{"compound": "indium(III) nitride", "system": "(110)-oriented film, ~8 Å thick, outermost In replaced by Sc", "method": "PBE", "remark": "doubtful: the gap is so narrow that the bands may be crossed or inverted", "calculated smallest direct gap [eV]": 0.055}
{"compound": "orthorhombic Ge2Hf3Si2Ti", "space_group": "Fmmm", "method": "PBE", "density of states within about 0.4 eV of the Fermi level [states/eV per atom]": 0.531}
{"compound": "Pd2PtCo3O6", "space_group": "C2/m", "system": "(100) surface, 19.0 Å film", "method": "r2SCAN", "density of states within about 0.2 eV of the Fermi level [states/eV per atom]": 0.283}
{"compound": "orthorhombic GeO4Si", "space_group": "Cmmm", "system": "neutral V_Ge center, cell size N_atoms = 24", "method": "LDA", "net spin moment of the cell [μB]": 0.056, "largest spin moment on one atom [μB]": 0.011}
{"compound": "tetragonal GeMoSi", "space_group": "I4mm", "system": "W_Mo center, 1 in every 9 substituted", "method": "PBE", "density of states within about 0.4 eV of the Fermi level [states/eV per atom]": 0.195}
{"compound": "rhombohedral indium gallium sulfide (InGaS2)", "space_group": "R3m", "system": "Pb_In center, 1 in every 7 substituted", "method": "PBE+D3(BJ)", "calculated widest gap near the Fermi level [eV]": 0.481, "calculated gap between filled and empty levels [eV]": 0.000}
{"compound": "monoclinic Ta-Mo compound Ta6Mo(001)", "space_group": "C2/m", "system": "21.7 Å thick", "method": "r2SCAN", "work function [eV]": 3.77}
{"compound": "MoSSe", "system": "As_S center in a sheet, 25% As substitution", "method": "HSE06", "calculated widest gap near the Fermi level [eV]": 1.530, "calculated gap between filled and empty levels [eV]": 0.128, "largest spin moment on one atom [μB]": 0.264}
{"compound": "Sc3AlN4", "space_group": "R-3m", "method": "optB88-vdW", "calculated smallest direct gap [eV]": 1.548}
{"compound": "rhombohedral magnesium cadmium zinc telluride (MgCd3ZnTe5)", "space_group": "R3m", "system": "(11-20)-oriented surface, 4.5 Å thick", "method": "LAK", "calculated band gap [eV]": 2.55}
{"compound": "YIr2Si2", "space_group": "I4/mmm", "system": "neutral Y vacancy, 25-atom cell", "method": "LDA", "density of states within about 0.4 eV of the Fermi level [states/eV per atom]": 0.339}
{"compound": "InAl3As3Sb", "space_group": "Cm", "method": "PBEsol", "density [g/cm³]": 4.403, "mean distance to the nearest neighbour [Å]": 2.500, "lattice constant a [Å]": 13.81, "lattice constant b [Å]": 4.170, "lattice constant c [Å]": 7.205, "β of the conventional cell [°]": 99.82}
{"compound": "delafossite CoO2Pd", "method": "PBE", "mean Fermi velocity [10⁵ m/s]": 3.699}
{"compound": "rhombohedral AuCu3OS", "space_group": "R3m", "system": "Se_S center, 1 in every 4 substituted", "method": "HSE06", "calculated widest gap near the Fermi level [eV]": 2.404, "calculated gap between filled and empty levels [eV]": 2.404}
{"compound": "trigonal C2N2Nb3Zr(11-20)", "space_group": "P3m1", "system": "4.6 Å thick", "method": "PBEsol", "mean distance to the nearest neighbour [Å]": 2.045, "distance between the film's outermost nuclei [Å]": 3.124, "shortest distance between two atoms [Å]": 1.963}
{"compound": "AlGa3O6", "space_group": "Cm", "method": "MACE-MPA-0 (machine-learned potential)", "formation energy [eV per atom]": -2.30}